First-principles data

r2SCAN+rVV10 gives an As$_{2}$Se$_{2}$S(100) slab (space group C2/m) a specific surface energy of 0.2 J/m^2.

r2SCAN predicts that a Ba$_{3}$AgRu$_{2}$O$_{9}$(0001) slab (space group P6$_{3}$/mmc) has a specific surface energy of 0.6 J/m^2.

r2SCAN gives a Ti$_{2}$NbC$_{2}$(131) slab (space group C2/c) a specific surface energy of 2.0 J/m^2.

r2SCAN+rVV10 predicts that the (101) surface of Sr2MgHgP2F2 (space group P-4m2) has a specific surface energy of 0.9 J/m^2.

r2SCAN gives the (20-23) surface of Rh2HfSn (space group P63/mmc) a specific surface energy of 1.8 J/m^2.

r2SCAN predicts that a Sr$_{2}$Cu$_{2}$Al(231) slab (space group Immm) has a specific surface energy of 0.7 J/m^2.

r2SCAN+rVV10 predicts that a zirconium(II) bromide(1$\bar{1}$1) slab (space group P$\bar{1}$) has a specific surface energy of 0.3 J/m^2.

r2SCAN+rVV10 gives a Nb$_{5}$Ge$_{3}$C(0001) slab (space group P6$_{3}$/mcm) a specific surface energy of 2.5 J/m^2.

PBEsol gives a Mo$_{2}$ZnN(0001) slab (space group P6$_{3}$/mmc) a specific surface energy of 1.9 J/m^2.

r2SCAN predicts that a Ba$_{2}$YBiO$_{6}$(01$\bar{1}$5) slab (space group R$\bar{3}$) (remark: may be polar) has a specific surface energy of 1.2 J/m^2.

r2SCAN predicts that an ordered Mg$_{0.9375}$Zn$_{0.0625}$O(111) slab (space group F$\bar{4}$3m) (remark: perhaps lowered by a distortion) has a specific surface energy of 1.5 J/m^2.

r2SCAN gives a Sc$_{4}$SbO$_{4}$(AsO$_{4}$)$_{3}$(100) slab (space group P$\bar{4}$m2) a specific surface energy of 0.7 J/m^2.

r2SCAN+U+rVV10 gives a Fe$_{2}$O(NO$_{3}$)$_{4}$(20$\bar{1}$) slab (space group C2) a specific surface energy of 0.1 J/m^2.

r2SCAN predicts that a MgAl$_{6}$SiAs$_{8}$(111) slab (space group P$\bar{4}$2$_{1}$m) (remark: may be polar) has a specific surface energy of 1.0 J/m^2.

r2SCAN gives a BaLa$_{4}$Si$_{3}$(100) slab (space group I4/mcm) a specific surface energy of 0.7 J/m^2.

r2SCAN+rVV10 gives a CaSnTe$_{2}$(112) slab (space group P4/nmm) a specific surface energy of 0.4 J/m^2.

r2SCAN predicts that a Sr$_{3}$Mg$_{3}$Al$_{8}$(013) slab (space group Immm) has a specific surface energy of 0.8 J/m^2.

r2SCAN predicts that a W$_{3}$OsC$_{2}$(0001) slab (space group P$\bar{6}$m2) has a specific surface energy of 3.1 J/m^2.

r2SCAN predicts that a Zr$_{2}$Mo$_{3}$C$_{5}$(20$\bar{2}$3) slab (space group P6$_{3}$/mmc) has a specific surface energy of 2.7 J/m^2.

r2SCAN+D4 predicts that a GeSiSe$_{3}$(100) slab (space group C2/m) has a specific surface energy of 0.2 J/m^2.

PBEsol predicts that a Nb$_{4}$Ge$_{3}$(611) slab (space group I$\bar{4}$3d) has a specific surface energy of 2.0 J/m^2.

r2SCAN predicts that a Mo$_{13}$C$_{10}$(001) slab (space group Immm) has a specific surface energy of 1.3 J/m^2.

r2SCAN gives a Zn$_{2}$PtO$_{4}$(10$\bar{1}$) slab (space group P2/c) a specific surface energy of 1.2 J/m^2.

r2SCAN predicts that a NaGa$_{3}$O$_{5}$(20$\bar{1}$) slab (space group C2/m) has a specific surface energy of 0.8 J/m^2.

r2SCAN predicts that a CdZr$_{4}$N$_{3}$(10$\bar{1}$1) slab (space group P6$_{3}$/mmc) has a specific surface energy of 1.9 J/m^2.

r2SCAN+rVV10 gives a Zn$_{3}$In$_{3}$As$_{4}$Te$_{2}$(213) slab (space group P$\bar{4}$m2) a specific surface energy of 0.7 J/m^2.

r2SCAN gives an ordered Mg$_{0.5}$Zn$_{0.5}$O(110) slab (space group P4/nmm) a specific surface energy of 0.9 J/m^2.

r2SCAN+U+rVV10 predicts that the (100) surface of Cu2SO4 (space group I41/a) (remark: may be polar) has a specific surface energy of 0.8 J/m^2.

r2SCAN+rVV10 predicts that a Na$_{3}$AgSn$_{2}$S$_{6}$(130) slab (space group C2/m) has a specific surface energy of 0.6 J/m^2.

r2SCAN+rVV10 gives a Mg$_{2}$CdTe$_{3}$(010) slab (space group Cc) a specific surface energy of 0.4 J/m^2.

r2SCAN gives a Mg$_{26}$Cd$_{9}$SnTe$_{36}$(100) slab (space group P$\bar{4}$m2) a specific surface energy of 0.3 J/m^2.

r2SCAN+rVV10 gives a TeSe$_{4}$(31$\bar{1}$) slab (space group Cc) (remark: may be polar) a specific surface energy of 0.2 J/m^2.